Within r2SCAN, HfNi$_{2}$Zn$_{3}$ (P6/mmm, No. 191) is found to have a total magnetic moment per atom of 0.00 μB/atom.
Within r2SCAN, TiRe24Ga4 (I-43m) is found to have a bulk modulus of 321 GPa.
BaTi$_{3}$O$_{7}$ (C2/c, No. 15) was studied in HSE06, where its theoretical direct gap E$_{g}$^dir equals 4.13 eV and its theoretical band gap in the presence of spin-orbit coupling equals 4.13 eV.
Within r2SCAN+rVV10, a neutral vacant Hg site (VHg) in ordered Mg$_{0.5}$Hg$_{0.5}$Te (I$\bar{4}$2d, No. 122) is found to have a change in net magnetic moment per vacancy of 0.00 μ_B.
Within r2SCAN, Ti$_{2}$CoAl$_{2}$Si (Cmcm, No. 63) is found to have a shear modulus of 117 GPa and a Young's modulus of 277 GPa.
The (013) surface of YAgF$_{4}$ (Pnma, No. 62) was studied in r2SCAN, where its surface energy equals 0.63 J m⁻².
Within r2SCAN, Be4Si3BC3N (P63mc) is found to have a theoretical energy gap of 1.24 eV.
Within r2SCAN, Lu$_{7}$Zr$_{8}$N$_{16}$ (Cmcm, No. 63) is found to have a formation enthalpy of -1.97 eV/atom.
The (20$\bar{2}$1) surface of CaNi$_{3}$B$_{2}$ (P6/mmm, No. 191) (spin polarization neglected) was studied in PBEsol, where its surface energy equals 1.77 J m⁻².
GaO (Pbca, No. 61) was studied in G0W0@r2SCAN, before the exciton, where its theoretical G₀W₀ quasiparticle gap (excitonic effects neglected) equals 3.81 eV.
Within HSE06, ordered Sc$_{0.0625}$Ga$_{0.9375}$N (I$\bar{4}$3m, No. 217) is found to have a theoretical energy gap of 3.17 eV.
Hf$_{5}$Os$_{6}$Ga$_{2}$ (I4/mmm, No. 139) was studied in r2SCAN, where its theoretical energy gap equals 0.00 eV.